rev-vdW-DF2 run on Al(CH3)2/NiAl(110) adsorption system (Al/Ni-terminated, precovered with 22.4 Ni atoms nm⁻²), lateral cell area: 0.94 nm² (remark: an adsorbed state may be short-lived) finished: shortest Al-Ni distance (adsorbate Al, surface Ni) = 2.44 angstrom, shortest C-Ni distance (adsorbate C, surface Ni) = 2.02 angstrom, largest Al-C bond length inside the adsorbate = 2.23 angstrom, largest C-H bond length inside the adsorbate = 1.11 angstrom